r2SCAN+U run on Mn3Na2Cl8 in No. 166 finished: per-atom electron population of the occupied Mn(3d) states = 5.2, occupied Mn 3d band center relative to the valence band maximum = -2.75 eV, per-atom electron population of the occupied Cl(3p) states = 5.7, occupied Cl 3p band center relative to the valence band maximum = -2.33 eV